Calculated properties

HISS run on monoclinic HfO2 (P21/c), interstitial N, net spin 1 μB at charge +2 and 0 μB at charge +1 finished: generalized coordinate change ΔQ, charge states +2/+1 = 3.60 amu^½ Å, largest single-atom relaxation between charge states +2 and +1 = 0.43 Å